Crystal; Functional; Remark; Result
crystal of BP grown at anion share 0.45 and a temperature of 1100 °C, with beryllium doping of 10^18.2 per cm³; HSE (25% exact exchange, 33% in cubic BN) defect energies in mass action; -; "log10 of the holes per cm³ 17.94; log10 of the compensating charge per cm³ 12.38; supersaturation -0.334 eV"
WSe2 with 30% WS2, doped with 10^20.62 cm⁻³ Ta, grown at 1100 °C with anion share 0.7 and 10^−4 bar of hydrogen, annealed at 550 °C; HSE06 defect energies with mass action; hydrogen from H2 or its compound with the anion, whichever gives it the lower chemical potential; "log10 of the holes per cm³ 20.62; log10 of the solubility per cm³ 20.93; supersaturation -0.215 eV"